DFT results

LAK on r²SCAN geometries predicts that ZnO (hexagonal, P63mc) with 2.78% F occupancy on the O site (1.2×10²¹ cm⁻³) (periodic array of neutral dopants, at the undoped r2SCAN lattice, no spin-orbit coupling) (remark: not checked against measurements) has a M_rms·V_cell for dopant scattering of electrons (q = 0.60 Å⁻¹, states 1.05 eV from Ec) of 37 eV Å³.
DFT-r2SCAN predicts that ZnO (hexagonal, P63mc) with 2.78% Ga occupancy on the Zn site (1.2×10²¹ cm⁻³) (periodic array of neutral dopants, at the undoped r2SCAN lattice, no spin-orbit coupling) (remark: not checked against measurements) has a M_rms·V_cell for dopant scattering of electrons (q = 0.60 Å⁻¹, states 1.05 eV from Ec) of 40 eV Å³.
TASK on r²SCAN geometries gives GaAs (F-43m) with Te on 6.25% of the As sites (1.4×10²¹ cm⁻³) (periodic array of neutral dopants, at the undoped r2SCAN lattice, no spin-orbit coupling) (remark: not checked against measurements) a M_rms·V_cell for dopant scattering of electrons (q = 1.11 Å⁻¹, states 0.41 eV from Ec) of 12 eV Å³.
HSE06 on r²SCAN geometries predicts that bulk Si (Fd-3m) containing Te_Si defects at a site fraction of 1.56% (7.7×10²⁰ cm⁻³) (periodic array of neutral dopants, at the undoped r2SCAN lattice, no spin-orbit coupling) (remark: not checked against measurements) has a M_rms·V_cell for dopant scattering of electrons (q = 0.58 Å⁻¹, states 0.04 eV from Ec) of 35 eV Å³.
TASK on r²SCAN geometries predicts that R3m-phase InGaZnO₄ doped on the Zn site at Si/(Si + Zn) = 25 at.% (3.1×10²¹ Si atoms/cm³) (crystal with Ga and Zn in separate layers, periodic array of neutral dopants, at the undoped r2SCAN lattice, no spin-orbit coupling) (remark: not checked against measurements) has a M_rms·V_cell for dopant scattering of electrons (q = 1.12 Å⁻¹, states 2.69 eV from Ec) of 21 eV Å³.
HSE06 on r²SCAN geometries gives 1.5×10²¹ cm⁻³ Sn-doped Si₃Ge (P-4m2 host, Ge-site dopant fraction 12.5%) (ordered alloy, periodic array of neutral dopants, at the undoped r2SCAN lattice, no spin-orbit coupling) (remark: not checked against measurements) a M_rms·V_cell for dopant scattering of electrons (q = 1.14 Å⁻¹, states 0.20 eV from Ec) of 8 eV Å³.
TASK on r²SCAN geometries predicts that substitutional Si_(1−x)C_x (Fd-3m, x = 3.12%, [C] = 1.5×10²¹ cm⁻³) (periodic array of neutral dopants, at the undoped r2SCAN lattice, no spin-orbit coupling) (remark: not checked against measurements) has a M_rms·V_cell for dopant scattering of electrons (q = 1.15 Å⁻¹, states 0.13 eV from Ec) of 25 eV Å³.
TASK on r²SCAN geometries gives S-substituted SnO₂ (P42/mnm, O-site dopant fraction x = 3.12%, N_S = 1.7×10²¹ cm⁻³) (periodic array of neutral dopants, at the undoped r2SCAN lattice, site symmetry m, no spin-orbit coupling) (remark: not checked against measurements; another form is close in energy, and other methods may prefer it) a M_rms·V_cell for dopant scattering of electrons (q = 0.82 Å⁻¹, states 1.90 eV from Ec) of 3 eV Å³.